Task: estimate the r²SCAN+U, Reuss's bound at 300 K result for Mn₇O₈ in Fm-3m, cubic.
Answer: Reuss bulk modulus at 300 K by r2SCAN+U 141.1 GPa